Ni4PdMn (P4mm) by MACE-MPA-0 (machine-learned potential) -> average volume per atom 12.2 Å³/atom
La3Au2Si4 (C2/m) by PBEsol -> average volume per atom 22.1 Å³/atom